First-principles data

crystal	symmetry	system	method	remark	ionization potential (IP) [eV]	measured
CsLiHgF6 (11-20)	P312	10.9 Å film	DFT-PBEsol	doubtful: the cells may differ in a second way, such as a distortion that only some of them made, so their differences needn't come from the stated change	7.71	-
cesium strontium bromide (CsSrBr3)	R3c	(11-20) slab, 4.2 Å film	PBEsol+D3(BJ)	-	5.98	-
Ag2SO3	P21/c	(001) surface, 9.4 Å film	mTASK	-	5.57	-
CsRb4I5 (001)	Immm	13.0 Å film	DFT (r2SCAN)	-	5.36	-
InAlAsSb	Pmn21	(100) surface, 15.1 Å film	DFT (r2SCAN)	-	5.14	-
Y2Se3	R-3c	(10-11) surface, 8.8 Å film	DFT (r2SCAN)	-	6.70	-
Si3Ge2Sn (010)	Cm	4.0 Å film, hydrogen-capped	vdW-DF2	-	5.33	-
NaAlSe2 (010)	C2/c	4.4 Å film	hybrid DFT (HSE06)	-	6.43	-
Ac2S2Te (11-20)	P-3m1	7.3 Å film	DFT (r2SCAN)	-	4.16	-
Fr2VOF5 (100)	I4mm	6.3 Å film	HISS+SOC	-	9.39	-
BaSr2O3 (100)	Immm	9.2 Å film	DFT (LDA)	-	3.24	-
Ga5P2Sb3 (100)	Imm2	4.1 Å film	DFT (r2SCAN)	-	5.32	-
Pt3TeSe5	-	sheet	hybrid DFT (HSE06)	doubtful	6.09	-
LiScPdSn (110)	F-43m	4.6 Å film	r2SCAN+D3(BJ)	-	2.91	-
BiSb2GaSe6	-	neutral Sb vacancy (V_Sb) (5-fold site) in a sheet, 20-atom cell	DFT (r2SCAN)	doubtful	5.95	-
K2CaSn2S4 (010)	C2/m	4.0 Å film	hybrid DFT (HSE06)	-	5.01	-
barium hexafluorosilicate (BaSiF6)	Fm-3m	(110) slab, 6.0 Å film	r2SCAN-L	-	7.78	-
molybdenum ditelluride (MoTe2)	P-6m2	sheet, 2 layers	DFT (LDA)	-	5.08	MoTe2 (P63/mmc): ionisation energy = 4.9 eV ((0001) face, photoemission)
RbLaS2	R-3m	(11-20) surface, 8.5 Å film	DFT-PBEsol	-	4.35	-
InGa4As3Sb2 (11-20)	R3m	8.4 Å film	DFT (r2SCAN)	-	5.00	-
BeCdO2 (110)	I-42d	6.5 Å film	optB86b-vdW	-	5.98	-
KNa4I5 (100)	I4/mmm	9.3 Å film	hybrid DFT (HSE06)	-	6.15	-
BeTlCl3 (110)	C2/m	13.5 Å film	TASK	-	7.43	-
Hf2Pt2S3Se5	-	neutral S on the Pt site (S_Pt) in a sheet, 36-atom cell	DFT (r2SCAN)	doubtful	5.87	-
Rb2SrSnTe4 (001)	I-42m	15.9 Å film	DFT-PBEsol	-	5.23	-
yttrium niobate (YNbO4)	P2/c	(010) slab, 16.2 Å film	hybrid DFT (HSE06)	-	8.13	-
calcium peroxide (CaO2)	-	(001) film, about 14 Å thick	HLE16	-	5.41	-
SrAuP	P-6m2	(11-20) surface, 4.3 Å film	DFT (r2SCAN)	-	3.06	-
Hg2Zn3Te5	I-4m2	(100) surface, 6.6 Å film	DFT (LDA)	-	5.07	-
Fr2TaOCl5	I4mm	(100) surface, 14.2 Å film	hybrid DFT (HSE06)	-	7.59	-
barium titanate (BaTiO3)	C2/c	(001) slab, 8.9 Å film	TM	-	5.51	-
Cs2ZrCl4Br2	C2/m	(001) surface, 12.2 Å film	HSEsol	-	7.32	-